Computed values

When rhombohedral Pt2CuZn(11-20) surface (R-3m) (4.1 Å film) is calculated with r²SCAN+SOC, the N(E) within ~0.2 eV of EF is 0.729 states/eV per atom.
When Hf3CuGa3 (C2/m) is calculated with vdW-DF-cx, the N(E) within ~0.4 eV of EF is 0.570 states/eV per atom.